Computed values

Compound & Space group & Functional & Calculated E$_{g}$ [eV] \\
\hline
SnCd2F6 & I4/mmm & HSE06@PBE & 2.7 \\